DFT results

Calculations on the F–B complex (F(i)–B(Ga)) in GaN (charge 0, spin 1/2, about Cs symmetry, nucleus: Ga with 4 N at 1.94 to 1.96 Å, 2.97 Å from the atom with the most spin, mean of 2 alike) with r2SCAN on HSE06 geometries yield a quadrupole coupling eQVzz/h of ⁶⁹Ga of 6.46 MHz and a net spin on the atom (in its Voronoi cell) of 0.001 electrons.